First-principles data

Crystal, System, Method, Remark, Voronoi atomic spin population ρ [electrons]
Si, "Zn_{Si}–C_{i}, charge -1, spin 1/2, about C2v symmetry, nucleus: Si with 1 Zn at 2.29 Å and 3 Si at 2.32 to 2.33 Å, 3.5 Å from the atom with the most spin, mean of 2 alike", r2SCAN on HSE06 geometries, "a lower, rearranged state exists", 0.034